DFT results

formula & space group & case & method & remark & E_surf [J m-2] & lab value \\
\hline
BaPtBi(11-22) & P-6m2, no. 187 & - & r²SCAN & - & 0.59 & - \\
Ba2MgMoO6 & Fm-3m & (210) surface & r2SCAN+U & - & 1.18 & - \\
Hf12O23(0 1 1) & P1, no. 1 & - & r²SCAN & may be polar & 1.53 & - \\
FeGe16Si6O44(PO4) & P1, no. 1 & (1 0 1)-oriented surface & r²SCAN & - & 1.32 & - \\
NbNi6Si(2 1 1) & Pm-3m, no. 221 & spin-restricted & r²SCAN & - & 2.39 & - \\
Mn2Co2Ni2SnGe(11-20) & R-3m, no. 166 & - & r²SCAN & - & 1.58 & - \\
Mg2CdAs2(0 0 1) & Ibca, no. 73 & - & r²SCAN & - & 1.01 & - \\
CsBaSrLaMg4Be4Al8N16 & I-4 & (210) surface & r²SCAN & - & 1.06 & - \\
Tm2Rh3Ge5 & C2/c & (010) surface & r²SCAN & - & 1.25 & - \\
YCu16Zn7AlSi7Te32(1 1 -1) & Cm, no. 8 & - & r²SCAN & - & 0.38 & - \\
bcc Au(2 1 1) & - & - & r²SCAN & - & 0.86 & Au (Fm-3m): mean surface energy 1.4 J/m² (solid-vapor) \\
Ni3Ru2Al6 & Immm & (011) surface, no spin & r²SCAN & - & 2.05 & - \\
CaGe2S5 & Cmce & (010) surface & r²SCAN & - & 0.20 & - \\
HfCoSi(1 0 1) & Pnma, no. 62 & - & r²SCAN & - & 2.18 & - \\
BaCoGaGe2(1 0 0) & I4mm, no. 107 & - & r²SCAN & - & 0.71 & - \\
NdCo3Si2(11-21) & P6/mmm, no. 191 & spin-restricted & r²SCAN & - & 1.93 & - \\
hexagonal TaB2(10-11) & - & - & r²SCAN & - & 1.51 & - \\
SrZn3Ti4O12(1 1 0) & Im-3, no. 204 & - & r²SCAN & - & 1.26 & - \\
CdBeTe2 & P41212 & (302) surface & r2SCAN+rVV10 & - & 0.36 & - \\
VMnP(0 0 1) & P4/nmm, no. 129 & - & r2SCAN+rVV10 & - & 2.06 & - \\
Sc3Te4(0001) & R-3m, no. 166 & - & r2SCAN+rVV10 & - & 0.16 & - \\
SrCaYTaO6(1 -1 2) & P-1, no. 2 & - & r²SCAN & - & 1.23 & - \\
GdTa3O9 & P21/m & (102) surface & r²SCAN & - & 1.05 & - \\
AgCuGa2O4 & P-6m2 & (20-21) surface & r²SCAN & may be polar & 1.07 & - \\